First-principles data

formula  system  theory  atoms-in-molecules (AIM) charge of one hafnium atom 4.5 Å from the defect's center [e]  atoms-in-molecules (AIM) charge of one hafnium atom 4.8 Å from the defect's center [e]  atoms-in-molecules (AIM) charge of one hafnium atom 5.3 Å from the defect's center [e]  atoms-in-molecules (AIM) charge of one oxygen atom 5.5 Å from the defect's center [e]
baddeleyite-type hafnium oxide  F dopant on an O site, O site (3 × Hf, 2.04–2.14 Å), q = -1  DFT-r2SCAN  2.49  2.60  2.46  -1.36